Computed values

## BaYPt2 in P4/mmm, (110) surface, 7.5 Å film
LDA results
calculated electronic band gap: 0.00 eV

## ScPdSi in P31m, Y substituting for Sc, 1 in 9
GGA-PBEsol results
near-Fermi-level density of states (DOS, window half-width ≈ 0.4 eV): 0.533 states/eV per atom

## In3Ga3P2Sb4 in Cm, Cd substituting for In (site 1 of 3), 1 in 9
HSE results
substitution energy E_sub: 0.60 eV

## PtSmSi in I41md
GGA-PBEsol results
near-Fermi-level density of states (DOS, window half-width ≈ 0.2 eV): 3.609 states/eV per atom
spin polarisation of the electronic states near the Fermi level: 85.47 %
maximum local spin moment: 5.507 μ_B

## MgTiAuAg in F-43m
r²SCAN results
average volume per atom: 17.1 Å³ per atom

## Sc3ZnAl3Ge2 in P31m, Ga substituting for Ge, 1 in 6
r²SCAN results
substitution energy E_sub: 0.23 eV

## AuNi2Sc in P4/mmm, neutral Au antisite on the Ni site, 32 atoms per supercell
r²SCAN results
average displacement of first-nearest-neighbor atoms away from the defect site: 0.054 Å
largest displacement of a host atom: 0.082 Å

## Pt2NiCu3 in I41/amd, (001) surface, 5.5 Å film
optPBE-vdW results
remark: doubtful: it includes the strain energy of another functional's geometry
γ_surf: 1.71 J m-2

## PdPtLa2Mg4 (010) surface in Amm2, 8.5 Å thick film
WC results
vacuum work function: 2.70 eV

## Rb5H3Cl2 in C2/m
GGA-PBEsol results
average volume per atom: 29.8 Å³ per atom

## Co3Ta (0001) surface in P63/mmc, 4.1 Å thick film
HSE results
near-Fermi-level density of states (DOS, window half-width ≈ 0.2 eV): 0.282 states/eV per atom
spin polarisation of the electronic states near the Fermi level: -11.85 %
maximum local spin moment: 1.443 μ_B

## Ta3Mg5N8 in R-3m, neutral O interstitial defect, 32 atoms per supercell
BEEF-vdW results
near-Fermi-level density of states (DOS, window half-width ≈ 0.4 eV): 0.156 states/eV per atom

## CdCl2-type CdBr2 in R-3m, isolated sheet, 5-layer stack
LDA results
E_vac − E_VBM: 7.35 eV

## diamond (C), substitutional Be atom, 1 in every 54 substituted
GGA-PBEsol results
remark: doubtful
R at 589 nm: 5.586 %
refractive index n (λ = 589 nm): 1.580
imaginary refractive index (589 nm): 0.195
refractive index n (λ = 193 nm): 2.939
imaginary refractive index (193 nm): 0.191

## CdNaSb in P4/nmm, neutral Cd vacancy, 24-site supercell, all Δμ = 0 relative to the elemental phases
SCAN+rVV10 results
remark: doubtful
energy of formation: 0.81 eV

## Nb2C in Pnma, Cr substituting for Nb (site 2 of 2), 1 in 16
r2SCAN-L results
near-Fermi-level density of states (DOS, window half-width ≈ 0.4 eV): 0.440 states/eV per atom

## Ag2InGaTe4 in I-42m
GGA-PBEsol results
shear modulus (VRH average): 15.38 GPa
polycrystalline Young's modulus (Hill): 41.58 GPa
stiffness matrix element C11: 59.06 GPa
stiffness matrix element C12: 40.27 GPa
stiffness matrix element C13: 40.65 GPa
stiffness matrix element C33: 60.41 GPa

## Cu2Pt2Co in R-3m
GGA-PBEsol results
near-Fermi-level density of states (DOS, window half-width ≈ 0.2 eV): 0.787 states/eV per atom
spin polarisation of the electronic states near the Fermi level: -52.36 %
shear modulus (VRH average): 95.24 GPa
polycrystalline Young's modulus (Hill): 250.1 GPa
stiffness matrix element C11: 392.6 GPa
stiffness matrix element C12: 154.3 GPa

## BeRbCl3 in C2/m, neutral Cl interstitial, 30 atoms per supercell
GGA-PBEsol results
net spin magnetic moment per cell: 1 μ_B
maximum local spin moment: 0.322 μ_B

## YScPt2 in P21/m, Co substituting for Pt (10-fold site), 1 in 16
r²SCAN results
substitution energy E_sub: 2.76 eV

## SnSrTeO6 in P312, In incorporated on the Sn sublattice, 1 in every 6 substituted
r2SCAN+rVV10 results
substitution energy E_sub: 2.56 eV

## AgPt3La2Si4 in P-4m2
r2SCAN+SOC results
near-Fermi-level density of states (DOS, window half-width ≈ 0.4 eV): 0.407 states/eV per atom

## ZnCuAs in P63mc
r2SCAN+SOC results
calculated electronic band gap: 0.00 eV

## MgGaNO in Pca21, (100) surface, 8.4 Å film
HSE results
E_vac − E_VBM: 5.69 eV

## Nb2YB6 (10-10) surface in P6/mmm, 14.1 Å thick film
r2SCAN+SOC results
near-Fermi-level density of states (DOS, window half-width ≈ 0.2 eV): 0.224 states/eV per atom

## Ca2Ag, (10-10) film, about 7 Å thick, with Mg for the outermost Ca
r²SCAN results
near-Fermi-level density of states (DOS, window half-width ≈ 0.2 eV): 0.705 states/eV per atom

## CoCa2C in I-42d, Sr incorporated on the Ca sublattice, 1 in every 12 substituted
GGA-PBEsol results
substitution energy E_sub: 0.28 eV

## Zn2NbTa in P4mm
HSE results
near-Fermi-level density of states (DOS, window half-width ≈ 0.4 eV): 0.642 states/eV per atom
excess enthalpy over a mechanical mixture of P4/nmm TaZn and P4/nmm NbZn: -1.871 meV per atom

## RhPt2 in I41/amd, (001) surface, 5.8 Å film
GGA-PBEsol results
vacuum work function: 5.54 eV

## Pd2Nb (110) surface in I4/mmm, 9.4 Å thick film
r2SCAN+rVV10 results
calculated electronic band gap: 0.00 eV

## Y6As2PTe3 in P-1, neutral P interstitial, 36 atoms per supercell
r2SCAN+D3(BJ) results
near-Fermi-level density of states (DOS, window half-width ≈ 0.4 eV): 0.307 states/eV per atom

## SrRbCl3 in Pnma
HSE results
calculated minimum direct band gap: 6.631 eV